First-principles data

compound; system; method; remark; (+1/0) charge transition level above the a-Al2O3 VBM [eV]
a-Al2O3/a-SiO2 interface with a nearby oxygen vacancy; 2.1 Å from interface 2 in a-Al2O3, coordinated by 3 Al; HISS; "one site in one model; a metastable level in HSE06; includes a wider rearrangement of the stack; the same calculation in HSE06 missed its lab check"; 3.34